compound	case	theory	remark	segregation energy at the most favourable site relative to the corresponding bulk CoSi$_{2}$ site, negative if bound [eV]
Mn substituting for Co at the Σ11 (113)[1-10] symmetric tilt grain boundary in fluorite CoSi2	1.07 solute atoms per nm²	DFT-PBEsol	not checked against measurements	-1.16